Cd4SO3 (P63mc) by PET-MAD-S 1.6 (machine-learned potential) -> compression modulus 92 GPa
Si1 Ti1 Zr1 (I4/mmm) by PBEsol -> compression modulus 141 GPa
As1 F5 Rb2 (I4mm) by PBEsol -> compression modulus 18 GPa
Ta2Ga (P63/mmc) by PBEsol -> compression modulus 194 GPa
Ga1 Pt1 Ta1 (F-43m) by PBEsol -> compression modulus 193 GPa
ZrTi5O6 (P-62m) by MACE-MPA-0 (machine-learned potential) -> compression modulus 175 GPa
As1 Ge1 Pb3 Sb3 Sr2 (Cm) by PBEsol -> compression modulus 38 GPa
Pd6 Pt2 Zr1 (Immm) by EAM (force field) -> compression modulus 199 GPa
Ge1 O6 Pb1 Sc2 (R3) by MACE-MPA-0 (machine-learned potential) -> compression modulus 137 GPa
Al3 Cu1 Nb1 Ta1 (R3m) by PET-OMAD-S (machine-learned potential) -> compression modulus 147 GPa
zircon-type BNbO4 by PET-OMAD-S (machine-learned potential) -> compression modulus 259 GPa
N1 Sn1 Ti2 (P63/mmc) by MACE-MPA-0 (machine-learned potential) -> compression modulus 133 GPa
Ba2 Ga1 Si1 (Amm2) by SevenNet-0 (machine-learned potential) -> compression modulus 24 GPa
CdZnAl4O8 (R3m) by PET-MAD-S 1.6 (machine-learned potential) -> compression modulus 191 GPa
Ni1 Sc1 Sn1 (F-43m) by PBEsol -> compression modulus 106 GPa
ordered SrAuP0.5As0.5 (P-6m2) by PET-OMat-S (machine-learned potential) -> compression modulus 59 GPa
Ru1 V2 (I4/mmm) by PBEsol -> compression modulus 257 GPa
Cu1 Fe3 Ge2 Ni2 (Fmmm) by r²SCAN (remark: doubtful) -> compression modulus 164 GPa
ordered AlAs0.25Sb0.75 (P3m1) by PBEsol -> compression modulus 57 GPa
NbZn2Al (P4/mmm) by PET-OMAD-S (machine-learned potential) -> compression modulus 124 GPa
ordered Cd0.75Hg0.25S0.75Te0.25 (R3m) by vdW-DF -> compression modulus 49 GPa
Au1 B1 Ca2 (R3m) by SevenNet-l3i5 (machine-learned potential) -> compression modulus 26 GPa
Al1 In1 O7 Si2 (C2) by SevenNet-l3i5 (machine-learned potential) -> compression modulus 165 GPa
Cu1 Ir2 Y2 (Immm) by PET-OMat-S (machine-learned potential) -> compression modulus 121 GPa